Simulation summary

| compound | symmetry | system | theory | remark | ionisation energy [eV] |
|---|---|---|---|---|---|
| monoclinic Rb2H2Te(010) surface | C2/c | 8.9 Å film | DFT-LDA | - | 3.77 |
| orthorhombic PbSnS2(100) surface | Pmmn | 4.1 Å film | GGA-PBEsol | - | 4.80 |
| triclinic lithium cadmium borate(110) surface | P-1 | 4.4 Å film | HSE | - | 6.42 |
| orthorhombic CsAlH2(100) surface | Cmcm | 14.8 Å film | r²SCAN+SOC | - | 2.23 |
| CsPbTlBr6 | P312 | (11-20) surface, 11.3 Å film | PBEsol+D3(BJ) | - | 6.29 |
| orthorhombic CaThBr6 | Pmma | sheet, 2 layers | r²SCAN+rVV10 | doubtful: a label or description may not fit the structure that was computed | 6.79 |
| monoclinic Al3B5N5P3 | Cm | sheet, 1 layer | HSEsol | doubtful | 5.33 |
| Bi5SbS3Te6 | - | neutral vacant S site (site 2 of 3) in a sheet, 30-atom cell | GGA-PBEsol | doubtful | 4.77 |